DFT results

formula  space group  system  method  remark  result
1T-HfS2  P-3m1  Ge on Hf's site  r2SCAN+rVV10 with HSE06 band edges  a charge may not be stable; such peaks were too low in GaN  vertical emission energy for radiative hole capture by the -1 state 0.75 eV
SiClN(CH₃)₂(ads) → N(CH₃)₂(ads) + SiCl(ads) on C49-TiSi₂(021) (Si termination, a < c < b)  -  -  harmonic transition-state theory on optB88-vdW//rev-vdW-DF2  the same calculation in rev-vdW-DF2 missed its lab check on barriers  log10 of the forward rate constant in s⁻¹ at 200 °C 10.1; log10 of the forward rate constant in s⁻¹ at 300 °C 10.6; log10 of the forward rate constant in s⁻¹ at 400 °C 11.1; log10 of the reverse rate constant in s⁻¹ at 300 °C, per site at unit coverages 7.4
single Bi impurity in OSG (SiCOH) with a CH3/Si ratio of 1  -  charge +1, Fermi level at mid-gap, mean over cells' lowest sites  DD-PBE0 on r2SCAN geometries  not checked against measurements; the glass is a bond-switching model  incorporation energy relative to an isolated Bi atom 0.76 eV
gas-phase dissociative ionization e⁻ + SnMe2Et → SnMe2⁺ + C2H5 + 2 e⁻  -  -  B2GP-PLYP-D3(BJ)//ωB97X-D3(BJ)  not checked against measurements  thermochemical reaction threshold ΔE(0 K) 9.08 eV
gas-phase dissociative electron attachment e⁻ + Si(OH)(OMe)2 → Si(OMe)2 + OH⁻  -  -  r2SCAN-D4//ωB97X-D3(BJ)  not checked against measurements  thermochemical reaction threshold ΔE(0 K) 1.94 eV
nickel monosilicide  Pnma, #62  MnP-type structure, axes b < a < c, in biaxial tension in (001), equal strains in the plane, free along its normal  r2SCAN  -  smallest elastic wave modulus when biaxially strained by 9% 12.6 GPa
gas-phase reaction Pt(MeCp)Me3 + H2O → Pt(MeCp)Me2(OH) + CH4  -  -  CCSD(T)//PBE0-D3(BJ)  not checked against measurements; the barrier from the reactants' complex may be much higher  enthalpy of activation, ΔH‡, at T = 298 K for a single step, with separated reactants as the zero of enthalpy 183.7 kJ/mol
bare Si(001)-2×1 surface with one P atom buried just below the reaction site  -  reaction GeH4(g) → GeH3* + H* (dissociative adsorption) at the two atoms of one dimer (bare Si and bare Si), 2.36 nm² cell  transition-state theory on r2SCAN+rVV10  this method missed its lab check on barriers  log₁₀ of the rate of crossing the barrier from the gas, per free site, in s⁻¹, at p = 1 Torr and T = 400 °C 3.1; log₁₀ of the rate of crossing the barrier from the gas, per free site, in s⁻¹, at p = 1 Torr and T = 600 °C 3.1; log₁₀ of the rate of crossing the barrier from the gas, per free site, in s⁻¹, at p = 1 Torr and T = 800 °C 3.1; log₁₀ of the rate of crossing the barrier from the gas, per free site, in s⁻¹, at p = 1 Torr and T = 1000 °C 3.2; log10 of the rate coefficient in s⁻¹ for crossing the barrier out of the adsorbed state at 400 °C 10.0; log10 of the rate coefficient in s⁻¹ for crossing the barrier out of the adsorbed state at 600 °C 10.5
one Cl atom replacing one O atom in amorphous Ga-Zn oxide (Ga:Zn atomic ratio 1:5)  -  at an O site originally bonded to Ga at 1.82 Å, Zn at 1.94 Å, Zn at 2.07 Å, Zn at 2.11 Å  r2SCAN  a learned potential made the glass; not checked against measurements; one site in one model; the ion has left its site, so it's more like an interstitial near a neutral vacancy  transition level (+/−) below E_c -0.19 eV
titanium(III) nitride  Fm3̄m, #225  (7 1̄ 1) face, unreconstructed, vicinal to (100), second lowest-energy edge termination in PBEsol at midway chemical potentials, whose least coordinated atom is Ti with 3 neighbours, with 0.5 fewer N atoms per period than the crystal and its terraces would have  RPBE on rescaled PBEsol geometries  not checked against measurements  work function Φ 3.04 eV
substitutional Br at a site 0.7 Å below the Ru(101̄0) surface  -  Br relaxes off the site  RPBE on rescaled rev-vdW-DF2 geometries  the same calculation in rev-vdW-DF2 missed its lab check on pure metals  substitutional formation energy E_f (μ_Br from gaseous HBr minus 1/2 H₂, μ_Ru from bulk solid Ru) -0.20 eV; impurity segregation energy, E(this site) − E(same site type 4.6 Å deep) -5.04 eV
MoSSe/WSe₂ heterobilayer with AbA CbC stacking (top layer S-Mo-Se from the bottom up)  -  sites lettered from the bottom, anions in capitals, strained to a common lattice  optB86b-vdW  not checked against measurements  E_v vs. top-surface vacuum level -4.635 eV; conduction-band minimum (CBM) measured from the upper-surface vacuum level -3.961 eV
4H-carborundum  P6₃mc, #186  vacancy-hydrogen pair (Va_Si–Hᵢ), 4H polytype, charge -3, Cs symmetry, local vibrational mode: the 2nd highest of 3 found about its light atoms, a bend or wag of H across its bond to C  PBEsol at r2SCAN's lattice  further local modes may be missing  harmonic frequency ω 983 1/cm
adsorbed HCl on a bare monoclinic ZrO₂ (1̄11) surface  -  coverage 0.75 per nm², reacted: split into Cl (on Zr) and H (on O), 1 Cl-H bond opened  ωB97M-V//r2SCAN+rVV10  not checked against measurements  reactive adsorption energy relative to the gas-phase molecule (negative = exothermic) -2.23 eV
amorphous HfO2 with 6.7 OH per nm²  -  Zr atom (in C8H25N4Zr; bonded to 4 N, and to 2 O of the surface) of reacted Zr(NMe2)4 (turned into C8H25N4Zr (with H from the slab, on Hf and O)), coverage 0.84 per nm²  PBEsol ΔSCF on r2SCAN+rVV10 geometries  not checked against measurements; one small patch, and a learned potential made the glass; other products may be lower; less sure for a transition metal in a compound  core-level Zr 3d5/2 binding-energy shift (relative to Zr bonded to 4 N in gaseous Zr(NMe2)4) 0.51 eV
pristine CoSi₂(111) terminated by a complete Si–Co–Si triple layer  -  N atom (bonded to 2 C and Si, and to Si of the surface) of intact adsorbed SiH3(NEt2), coverage 0.91 per nm²  r2SCAN ΔSCF on r2SCAN+rVV10 geometries  its lab check passed, but had no case like this; at best metastable, as a reacted form is lower  N 1s core-electron binding energy (CEBE) from E_F on a scale anchored to one measured line 399.50 eV
one He atom on free-standing monolayer h-BN with a four-atom hole (one N and its three neighbours) whose 6 rim atoms are replaced by O  -  in its physisorption well  HSE06-D3(BJ) on r2SCAN+rVV10 geometries  -  theoretical E_LUMO − E_HOMO at Γ (68 sheet atoms per periodic cell) 5.85 eV
amorphous Ta₂O₅ with OH (rearranged, 1.6 HF adsorbed per nm²)  -  removal of one surface atom as H2O(g), 1.27 nm² cell  HSE06//r2SCAN+rVV10  not checked against measurements; an upper bound; one patch of a glass that a learned potential made  lowest removal energy found among the sites, with any ligands supplied by the surface 0.82 eV
the reaction TaF* → Ta* + F* on Al-terminated Al3Ta(110)  -  -  RPBE//rev-vdW-DF2  this method puts whole depositions too far uphill  reaction energy E_rxn, non-interacting separate adsorbates 0.83 eV
the second transition state in the aqueous cleavage of the In-N bond of InCl2(H2O)-NH2 (a cluster model of InN) by HBr  -  3 further explicit waters, etchant at 1 mol/L, its parts already together, a path on which the metal first binds the new group; at this point: In-N breaks  ωB97M-V/SMD//B3LYP-D4  -  In(central)–N(leaving) Wiberg index 0.09; net atomic charge of the indium centre from intrinsic atomic orbitals 1.14 e; charge of the departing N atom in the intrinsic atomic orbital basis -0.84 e
H–N bond scission of NH* to H* + N* over the Si termination of Mo₃Si(110)  -  -  r2SCAN+rVV10//rev-vdW-DF2  the same calculation in rev-vdW-DF2 missed its lab check  activation energy (E_a) relative to the adsorbed reactant state 1.51 eV
aqueous cleavage of the Si-O bond of Si(OH)2-O in the ring Si(OH)2O(SiH2O)3 (a cluster model of SiO2) by HF with H3O⁺  -  3 further explicit waters, etchant at 1 mol/L, its parts already together, associative path  r2SCAN-D4/SMD//B3LYP-D4  this method missed its lab check  Gibbs free energy barrier at 25 °C (largest rise from the reactants or any preceding minimum) 56.7 kJ/mol; log10 k (Eyring, per bond, k in s⁻¹, 25 °C, 1 M preassociated etchant) 2.9
TiCl₄/GaN(101̄0)-(OH,H) with one OH on every top Ga and one H on every top N  -  coverage 1.01 per nm², intact  RPBE-D3//r2SCAN+rVV10  not checked against measurements  adsorption energy, negative when adsorption is favourable -1.45 eV
tricarbonyl(1,3-cyclohexadiene)ruthenium adsorbed on bare Cu(111)  -  coverage 1.14 per nm², intact  rev-vdW-DF2  the same calculation in r2SCAN+rVV10 missed its lab check; at best metastable, as a reacted form is lower in r2SCAN+rVV10  adsorption energy, negative when adsorption is favourable -0.69 eV
a 5-atom Cu cluster on monolayer MoS2  -  unreacted with the surface  PBEsol  the same calculation in r2SCAN+rVV10 missed its lab check  energy of the heaped or upright form less the flat-lying form 0.00 eV
amorphous 2:1:3 indium-gallium-zinc oxide  -  H atom (neighbours Zn at 1.59 Å (which has 3 O), Zn at 1.84 Å (4 O); nearest O at 2.75 and 2.89 Å) at an O vacancy holding one H (charge +1; as H on metal; the missing O was bonded to 1 In and 2 Zn; nearest metals Zn at 2.0 Å, Zn at 2.2 Å, In at 2.5 Å, Zn at 3.0 Å and In at 3.1 Å)  LAK on r2SCAN geometries  such values missed their lab check, which had only other elements; a learned potential made the glass  C_Q(²H) 0.062 MHz; η (EFG) 0.39
ZrF₄ (amorphous)  -  reaction Zr* + 4 F* + 4 HCl(g) → Zr vacancy + ZrCl4(g) + 4 HF(g) at a top Zr atom (originally bonded to 6 F), 1.39 nm² cell  rev-vdW-DF2//r2SCAN+rVV10  r2SCAN+rVV10 missed its lab check on which materials etch; one site of one small amorphous model  overall reaction energy, normalized per atom removed 3.28 eV
layered hexagonal GaN doped with 50 cat% Y, held flat  -  stress-free, one quasi-random Ga24Y24N48 cell  PBEsol  not checked against measurements  lattice parameter a 3.662 Å; c lattice parameter 4.802 Å
clean W(110)  -  reaction Mo(cht)(CO)3 → Mo(cht)(CO)3* (between the inhibitors; Mo(cht)(CO)3 = tricarbonyl(cycloheptatriene)molybdenum) at a full inhibitor layer of 3-hexyne (bound by hexyne → C6H9* + ½ H2; 3.4 per nm²), less one molecule per cell,, 1.48 nm² cell, gas at 10 Pa  transition-state theory on optB88-vdW//r2SCAN+rVV10  not checked against measurements; from a constrained structure, not a true saddle; the top may be a constrained point on the way into the layer; with estimated vibrations  activation energy of the reaction from the adsorbed state, from the local Arrhenius slope at 250 °C 0.71 eV; log10 of the forward rate constant from the adsorbed state (s⁻¹) at 250 °C 6.7; base-10 logarithm of the reverse rate coefficient in s⁻¹ at 250 °C -12.6; log10 of the reaction probability per impingement at T = 250 °C -5.1
reaction Ir(Me-amd)(CO)2(g) + 1/2 [AlI3]2(g) → IrAl(s) + CH3NC(CH3)NCH2(g) + 2 CO(g) + 1/2 H2(g) + 3/2 I2(g)  -  Me-amd: N,N'-dimethylacetamidinate  ωB97M-V with measured sublimation enthalpies and rev-vdW-DF2's formation energy of the solid  this method missed its lab check  Δ_rH(298 K) 3.49 eV
neon–chromium neutral-atom pair in isolation  -  lowest electronic state found, relative to the separate atoms  scalar-relativistic Hartree-Fock  not checked against measurements  potential energy of interaction with the atoms 0.125 Å apart 11708.7 eV; potential energy of interaction with the atoms 0.15 Å apart 8494.4 eV; potential energy of interaction with the atoms 0.2 Å apart 4848.1 eV; potential energy of interaction with the atoms 0.25 Å apart 3020.6 eV; potential energy of interaction with the atoms 0.3 Å apart 2026.6 eV; potential energy of interaction with the atoms 0.35 Å apart 1432.5 eV
amorphous InGaZnO4 (cooled at 3 K/ps)  -  O atom (bonded to 2 In and 1 Ga at 1.80 to 2.16 Å), defect-free, quenched sample 7  r2SCAN  such values missed their lab check; a learned potential made the glass  ¹⁷O quadrupolar coupling constant C_Q 5.17 MHz; η (EFG) 0.31